{"compound": "Ti₃Hf₃S₂Se₁₀", "space_group": "Cm", "method": "r2SCAN+D3(BJ)", "energy of formation [eV/atom]": -1.47}
{"compound": "HfTi7N8O4", "space_group": "Imm2", "method": "DFT-PBEsol", "energy of formation [eV/atom]": -2.05}
{"compound": "Mo3InC2", "space_group": "P63/mmc", "method": "DFT-PBEsol", "energy of formation [eV/atom]": -0.03}
{"compound": "Fe3PtNi4", "space_group": "Pmmm", "method": "DFT-r2SCAN", "remark": "doubtful: it includes the strain energy of another functional's geometry", "energy of formation [eV/atom]": -0.10}
{"compound": "ZnAuY₄", "space_group": "P4/mmm", "method": "SCAN+rVV10", "energy of formation [eV/atom]": -0.51}
{"compound": "AlTl₂Mn₅", "space_group": "I4/mmm", "method": "DFT-PBEsol", "remark": "not the ground state", "energy of formation [eV/atom]": 0.36}
{"compound": "Hg₂MgS₃", "space_group": "Cc", "method": "LAK", "remark": "doubtful: it includes the strain energy of another functional's geometry", "energy of formation [eV/atom]": -0.60}
{"compound": "NiTi₄", "space_group": "I4/m", "method": "DFT (LDA)", "remark": "doubtful: it includes the strain energy of another functional's geometry", "energy of formation [eV/atom]": -0.14}
{"compound": "NiPtFe₅Mn", "space_group": "Amm2", "method": "DFT-r2SCAN", "remark": "doubtful: it includes the strain energy of another functional's geometry", "energy of formation [eV/atom]": -0.09}
{"compound": "Al₂Co₅Ir", "space_group": "Amm2", "method": "DFT-r2SCAN", "energy of formation [eV/atom]": -0.21}
{"compound": "PdPt₂CoGe₄", "space_group": "Pm", "method": "DFT-r2SCAN", "remark": "doubtful: it includes the strain energy of another functional's geometry", "energy of formation [eV/atom]": -0.39}
{"compound": "indium(III) phosphate", "space_group": "P6₂22", "method": "MACE-MPA-0 (machine-learned potential)", "energy of formation [eV/atom]": -2.09}